DFT results

With LDA, we obtain for monoclinic (P21/c) Hf0.5Zr0.5O2 with Y on 6.25% and Ce on 3.12% of cation sites and compensating vacancies on 1.56% of O sites (σ = 0, single SQS configuration, Zr15Hf14Y2CeO63) a tr(ε^S)/3 (static, relative) of 18.5, a smallest eigenvalue of the static εr tensor at zero strain change of 15.7, a second-largest principal static permittivity at constant strain of 19.0 and a maximum principal value of the clamped static dielectric tensor (constant strain) of 20.8.
Calculations on ZrO2 in the tetragonal P42/nmc structure with Fe replacing 18.8% of the cations, charge-balanced by vacancies on 4.69% of the O sites (σ = 0, single SQS configuration, Zr26Fe6O61) with LDA (remark: the same calculation in r2SCAN+rVV10 missed its lab check; the gap is narrow, which makes responses unsure) yield a tr(ε^S)/3 (static, relative) of 36.1, a smallest eigenvalue of the static εr tensor at zero strain change of 24.7, a second-largest principal static permittivity at constant strain of 38.2 and a maximum principal value of the clamped static dielectric tensor (constant strain) of 45.5.
With LDA, we obtain for polar o-ZrO2 with 6.25% of the cations replaced by Si ((111) film, +1% biaxial strain, one Zr30Si2O64 SQS) (remark: not checked against measurements) a tr(ε^S)/3 (static, relative) of 27.4, an εzz^S (static, z along the film normal) of 27.5, an orientationally averaged ε∞ of 5.35, a static dielectric constant along the long a axis at fixed strain of 20.1, a clamped static relative permittivity along b of 29.8 and an εc at fixed strain (static, polar axis) of 32.2.
Calculations on HfO2 in the tetragonal P42/nmc structure with Cr replacing 18.8% of the cations, charge-balanced by vacancies on 4.69% of the O sites (σ = 0, single SQS configuration, Hf26Cr6O61) with PBEsol (remark: the same calculation in r2SCAN+rVV10 missed its lab check; the tetragonal cell is distorted, and is tetragonal only on average) yield a tr(ε^S)/3 (static, relative) of 29.3, a smallest eigenvalue of the static εr tensor at zero strain change of 19.5, a second-largest principal static permittivity at constant strain of 27.8 and a maximum principal value of the clamped static dielectric tensor (constant strain) of 40.5.
With LDA, we obtain for rutile TiO2 with 1 Al for Ti and 1 Ta for Ti in 8 formula units (lowest arrangement found, (101) film clamped to the lattice of MoO2, space group P1, the ideal rutile cell's axes, single domain at 0 K and fixed strain) (remark: the same calculation in r2SCAN+rVV10 missed its lab check; for one orientation of the dopants; undoped rutile TiO2 comes out much too soft) an orientationally averaged static dielectric constant of 119, an out-of-plane static κ of 95.9, a static εr (E ∥ a) of 107, a b-axis static k value of 149 and a c-axis static dielectric constant of 102.
With LDA, we obtain for nickel-doped Hf0.5Zr0.5O2, monoclinic P21/c polymorph, 6.25% cation-site substitution, 3.12% of O sites vacant as compensation (σ = 0, single SQS configuration, Hf15Zr15Ni2O62) (remark: the gap is narrow, which makes responses unsure) a tr(ε^S)/3 (static, relative) of 17.9, a smallest eigenvalue of the static εr tensor at zero strain change of 15.1, a second-largest principal static permittivity at constant strain of 18.6 and a maximum principal value of the clamped static dielectric tensor (constant strain) of 20.0.
Calculations on tetragonal (P42/nmc) HfO2 with N on 3.12% of the anion sites and compensating vacancies on 1.56% of the O sites (stress-free, Hf32O61N2 cell) with HSE06 (remark: the same calculation in r2SCAN+rVV10 missed its lab check; the tetragonal cell is distorted, and is tetragonal only on average; linear only in small fields) yield a tr(ε^S)/3 (static, relative) of 41.6, a smallest eigenvalue of the static εr tensor at zero strain change of 19.5, a second-largest principal static permittivity at constant strain of 43.1 and a maximum principal value of the clamped static dielectric tensor (constant strain) of 62.1.
Calculations on polar o-Hf0.5Zr0.5O2 with 3.12% of the cations replaced by Te (σ = 0, single SQS configuration, Zr16Hf15TeO64) with r2SCAN yield a tr(ε^S)/3 (static, relative) of 24.4, a static dielectric constant along the long a axis at fixed strain of 21.9, a clamped static relative permittivity along b of 26.5 and an εc at fixed strain (static, polar axis) of 24.8.
With r2SCAN, we obtain for indium-doped HfO2 in the polar Pca2_1 phase, In on 6.25% of cation sites with compensating V_O on 1.56% of O sites ((111) film, 0% biaxial strain, one Hf30In2O63 SQS) (remark: not checked against measurements) a tr(ε^S)/3 (static, relative) of 21.3, an εzz^S (static, z along the film normal) of 21.1, an orientationally averaged ε∞ of 4.67, a static dielectric constant along the long a axis at fixed strain of 18.8, a clamped static relative permittivity along b of 22.8 and an εc at fixed strain (static, polar axis) of 22.3.
Calculations on a SrTiO3–SrZrO3 perovskite superlattice with (111) orientation (2 and 2 cation planes in turn, stress-free, space group Pc, pseudocubic axes a ≤ b ≤ c, single domain at 0 K and fixed strain) with LDA (remark: the same calculation in r2SCAN+rVV10 missed its lab check; omits the quantum motion that keeps real SrTiO3 non-polar) yield an orientationally averaged static dielectric constant of 94.4, a static permittivity ε⊥ perpendicular to the layers of 70.8, a static εr (E ∥ a) of 92.8, a b-axis static k value of 95.1 and a c-axis static dielectric constant of 95.1.
With r2SCAN+rVV10, we obtain for monoclinic (P21/c) HfO2 (clamped to the polar phase's (101) plane at -2% biaxial strain, in its own lowest orientation) (remark: not checked against measurements; the monoclinic phase is strongly distorted) a tr(ε^S)/3 (static, relative) of 29.3, a static permittivity normal to the film (at fixed strain, with its long axis at about 45° to the film's normal, its twofold axis in the film's plane and the normal within its acute angle) of 21.6, an orientationally averaged ε∞ of 4.56, a smallest eigenvalue of the static εr tensor at zero strain change of 15.5, a second-largest principal static permittivity at constant strain of 22.9 and a maximum principal value of the clamped static dielectric tensor (constant strain) of 49.5.
Calculations on TiO2 in its anatase form ((101)-oriented film under +3% biaxial strain, space group C2/m, axes of the ideal anatase cell, single domain, 0 K, constant strain) with PBEsol (remark: the same calculation in r2SCAN+rVV10 missed its lab check) yield an orientationally averaged static dielectric constant of 84.6, an out-of-plane static κ of 46.7, a static εr (E ∥ a) of 51.3, a b-axis static k value of 173 and a c-axis static dielectric constant of 30.0.